Computed values

monoclinic magnesium cadmium zinc sulfide (Mg4CdZnS6) (No. 10) by r2SCAN+D4 => hole mass (harmonic mean over directions) 0.786 m_e
tetragonal intermetallic Co2CuIn2 (No. 139), +1.2% uniaxial strain along [100] by vdW-DF2 => computed band gap 0.0 eV
Zr2Al3 (Cmcm) by r2SCAN+rVV10 => density of states within about 0.2 eV of the Fermi level 0.346 states/eV per atom
wurtzite MnS, at 0.5 GPa by PBEsol+SOC (remark: not the ground state) => density of states within about 0.2 eV of the Fermi level 0.509 states/eV per atom, largest spin moment on one atom 4.259 μB, largest orbital moment on one atom, in size 0.004 μB [experimental value: MnS (wurtzite, P63mc) at ambient pressure: ordered moment 5 μB (for Mn)]
rhombohedral AgF2H (No. 166) by rSCAN => volume 14 Å³ per atom
orthorhombic intermetallic Pt4NiGa (No. 65), spins alternating (010) planes by PBEsol => volume 14 Å³ per atom
monoclinic intermetallic MgZrGa6 (No. 12), C2/m order by r2SCAN => computed band gap 0.0 eV
trigonal tantalum chromium carbide (Ta4Cr2C3) (No. 156) by PBEsol => formation energy -0.4 eV per atom
In5GaSb6 (P3m1), at 8 GPa by r2SCAN => change in volume -12.46 %
trigonal intermetallic Rh2Al3 (No. 164) by PBEsol => elastic constant C33 290.8 GPa, elastic constant C44 45.32 GPa, Poisson's ratio (Hill average) 0.339, longitudinal speed of sound in a polycrystal 6.152 km/s, transverse speed of sound in a polycrystal 3.035 km/s, elastic Debye temperature 409.6 K
monoclinic GeAsS3 (No. 12), on the lattice of SiAsS3 by evGW0@r2SCAN (remark: doubtful) => extinction coefficient at 589 nm 0.000
tetragonal intermetallic Lu4ZrAg5 (No. 123), +1.8% shear strain between [001] and [110] by r2SCAN => density of states within about 0.2 eV of the Fermi level 0.755 states/eV per atom, energy relative to the unstrained cell 0.866 meV/atom, shear stress 0.736 GPa
orthorhombic intermetallic La2Fe2Ag (No. 65) by MACE-MPA-0 (machine-learned potential) (remark: without LO-TO splitting) => highest zone-center phonon frequency 162 cm⁻¹
triclinic GaB4As3PSb (No. 1), at 3 GPa by mTASK => hole mass (harmonic mean over directions) 0.198 m_e
monoclinic intermetallic Co8Pd3 (No. 12) by BEEF-vdW (remark: doubtful: it includes the strain energy of another functional's geometry) => formation energy 0.1 eV per atom
tetragonal intermetallic Nb2In (No. 139) by HISS => volume 19 Å³ per atom
In13C2 (R-3m) by PBEsol => elastic constant C33 93.04 GPa, elastic constant C44 12.74 GPa, Poisson's ratio (Hill average) 0.344, longitudinal speed of sound in a polycrystal 3.344 km/s, transverse speed of sound in a polycrystal 1.629 km/s, elastic Debye temperature 179.7 K
ilmenite LiNbO3, +2.25% uniaxial strain along [1-100], other dimensions held by HSE06 => mean distance to the nearest neighbour 1.934 Å, shortest distance from Nb to its first shell of neighbours 1.875 Å, longest distance from Nb to its first shell of neighbours 2.134 Å
trigonal intermetallic Ni6FeIr (No. 164) by MACE-MPA-0 (machine-learned potential) => shear modulus (Hill average) 99.84 GPa, Young's modulus (Hill average) 261.8 GPa, elastic constant C11 385.5 GPa, elastic constant C12 178.3 GPa, elastic constant C13 136.8 GPa, elastic constant C33 406.3 GPa
IrCo2CuGa4 (R-3m) by MACE-MPA-0 (machine-learned potential) => bulk modulus 166 GPa
rhombohedral Ga3N2Sb (No. 155) by r2SCAN+rVV10 => computed band gap 1.3 eV
cubic intermetallic WNi3 (No. 223) by HSE06 => formation energy 0.1 eV per atom
hexagonal Xe (No. 194), at 1.5 GPa by PBE0 => computed band gap 8.1 eV [experimental value: Xe (solid) at ambient pressure: band gap 9.3 eV (direct)]
tetragonal cesium osmium oxide (Cs3OsO4) (No. 139) by PBEsol+SOC => net magnetic moment 0.1 μB per atom